Task: estimate the r2SCAN+SOC result for TiTe3 (space group #123).
Answer: density of states N(E) averaged over approximately EF ± 0.2 eV 0.617 states/eV per atom, highest spin moment of any atom 1.670 Bohr magnetons and maximum magnitude of the site-projected orbital moment 0.004 Bohr magnetons

Q: What does HISS give for Pb4O2SBr2 (space group C2/m)?
A: The theoretical direct band gap is 2.764 eV.

Task: estimate the r²SCAN result for ZrGeO4 (space group #65).
Answer: lowest zone-center optical phonon frequency (negative if imaginary) 131.9 cm⁻¹, direction-averaged optical dielectric constant 4.490 and directionally averaged long-wavelength refractive index 2.119

Q: What does r²SCAN give for LaAuGaAl2 (space group #44)?
A: The electron-phonon resistivity at 300 K is 17.6 micro-ohm cm.

Task: estimate the PBE0-1/3 result for Rb2VCl3F (space group #71) (uniaxially strained by +0.8% along [001]) (remark: not the ground state).
Answer: theoretical E_gap 5.27 eV

Q: What does r²SCAN give for PtMn (space group P4/mmm)?
A: The density ρ is 14.05 g/cc, the mean NN distance is 2.717 Å, the d_min(Pt–first shell) is 2.717 Å and the maximum first-shell bond length around platinum is 2.841 Å.

Task: estimate the HSE result for CSi2Ge2 (space group #8).
Answer: ΔHf 0.30 eV per atom

Q: What does HSE06+BSE give for CsRbCl2 (space group #123)?
A: The 589 nm refractive index with excitonic contributions included is 1.814.

Q: What does r²SCAN give for V6CO2 (space group P-31m) (on the lattice of Ti6CO2) (remark: doubtful)?
A: The basal-plane ρe-ph at room temperature is 206.4 micro-ohm cm, the 300 K lattice-scattering resistivity along c is 82.57 micro-ohm cm, the λe-ph is 1.255 and the mean free path le of conduction electrons at room temperature is 0.957 nm.

Q: What does HSE give for B2 AuMg (+2.25% biaxial strain parallel to (001), zero out-of-plane strain)?
A: The theoretical E_gap is 0.00 eV.

Q: What does DFT-LDA give for Zr3S5Te (space group P3m1) (+1.5% uniaxial strain along [11-20])?
A: The volume per atom is 22.3 Å^3/atom.

Q: What does mBEEF give for CMn2 (space group #164)?
A: The theoretical E_gap is 0.00 eV.

Q: What does MS1 give for TaRhCu2 (space group #119)?
A: The volume per atom is 13.4 Å^3/atom.

Task: estimate the PET-MAD-S 1.6 (machine-learned potential) result for Ag2Sc2S3Se (space group C2).
Answer: Voigt–Reuss–Hill shear modulus 6.18 GPa, aggregate Young's modulus Y (VRH) 17.85 GPa, ν_VRH 0.445, vL (polycrystal) 3.947 km s⁻¹, transverse elastic wave velocity in the polycrystal 1.244 km s⁻¹ and Debye temperature ΘD from the average sound velocity 144.2 K

Q: What does CAM-B3LYP give for CdSnN2 (space group #122) (at the lattice parameters of CdGeN2)?
A: The theoretical E_gap is 4.01 eV.

Task: estimate the GGA-PBEsol result for Hg3ZnS3Te (space group #6) (at the lattice parameters of Cd3ZnS3Te) (remark: without LO-TO splitting).
Answer: highest phonon wavenumber at q = 0 (without LO–TO splitting) 311 cm⁻¹

Q: What does r²SCAN give for MgCdHg2Se4 (space group I-42m)?
A: The lattice constant a is 6.127 Å, the lattice parameter c is 12.15 Å, the density ρ is 6.217 g/cc and the mean NN distance is 2.612 Å.

Task: estimate the GGA-PBEsol result for NaLa2AgTe4 (space group P2/m).
Answer: Debye temperature ΘD from the average sound velocity 162.7 K

Q: What does GGA-PBEsol give for NaGeP (space group #156)?
A: The ΔHf is -0.28 eV per atom.

Task: estimate the TPSS result for Sc6YBiO12 (space group #148) (remark: doubtful: it includes the strain energy of another functional's geometry).
Answer: ΔHf -3.20 eV per atom

Q: What does SevenNet-l3i5 (machine-learned potential) give for Ca2PdO4 (space group #65)?
A: The ΔHf is -1.92 eV per atom.

Q: What does r²SCAN give for Li2MgHgSb2 (space group #115)?
A: The mh* (harmonic average over directions) is 0.123 m₀.

Task: estimate the r²SCAN result for GeSi3 (space group #67).
Answer: ΔHf 0.12 eV per atom

Task: estimate the GGA-PBEsol result for Mg2Sn2P3As (space group #5).
Answer: lowest zone-center optical phonon frequency (negative if imaginary) 73.02 cm⁻¹